Crystal  System  Method  Remark  Result
thermal ALD of Ni2Al3 on Al-terminated Ni2Al3(10-11) from Ni(CO)4, then Al(CH3)3, then H2  doses: 10 Pa for 2 s then 100 Pa for 10 s then 100 Pa for 10 s, with 5 s purges  a mean-field microkinetic model on RPBE//rev-vdW-DF2 (worse than guessing on published processes)  this model missed its lab check; growth from the precursor alone may be false; the model has no sink for the precursor's carbon, so any that stays limits growth; saturation is unsure, as dense layers rebuild the surface; no growth of Ni2Al3, with solid C favoured; that may be false, as this functional puts deposition too far uphill; the co-reactant alone keeps depositing its own metal  net Al growth per cycle at 300 °C 0.017 atoms/nm²; net Ni growth per cycle at 300 °C 0.00 atoms/nm²
thermal ALD of ZrAl3 on Al-terminated D023-ZrAl3(110) from ZrCl4, then Al(CH3)3  doses: 10 Pa for 2 s then 100 Pa for 10 s, with 5 s purges  a mean-field microkinetic model on RPBE//rev-vdW-DF2 (worse than guessing on published processes)  this model missed its lab check; saturation is unsure, as dense layers rebuild the surface; the cycles deposit an excess of the co-reactant's metal, with solid C favoured; the co-reactant alone keeps depositing its own metal; not yet steady  net Al growth per cycle at 400 °C 1.8 atoms/nm²; net Zr growth per cycle at 400 °C 0.00 atoms/nm²